Calculations on MoOCl4(ads) → MoCl4(ads) + O(ads) on the Mo(111) surface with rev-vdW-DF2 (remark: this method missed its lab check; it probably has a faster way to split; only an estimate, as no saddle converged; a reactant or product has no intact minimum) yield an energy of the transition state relative to the gas-phase reactant of -6.18 eV.
With rev-vdW-DF2, we obtain for the splitting of adsorbed SiH3N(C(CH3)(NCH3))(CH3) into surface-bound SiH3 and N,N'-dimethylacetamidinate fragments on the (10-11) face of ruthenium (Me-amd: N,N'-dimethylacetamidinate) (remark: this method missed its lab check; it probably has a faster way to split; only an estimate, as no saddle converged; a reactant or product has no intact minimum) an energy of the transition state relative to the gas-phase reactant of -0.55 eV.